Calculations on F on O's site next to a vacancy of Hf in HfO2 in Pca21 with DFT-HSE06 (remark: F_O–v_Hf can rearrange into a lower defect; v_Hf can rearrange into a lower defect) yield an E_b (positive = bound) for (F(O)-Vac(Hf))′ from F(O)^• + Vac(Hf)′′ of 1.20 eV.